Task: estimate the HSE06 result for HgCd5S3TeSe2 in #8 (remark: doubtful: it includes the strain energy of another functional's geometry).
Answer: energy relative to the composition-weighted average of Cd5HgS3Te3 and Cd5HgS3Se3 in their Cm forms 9.505 meV atom⁻¹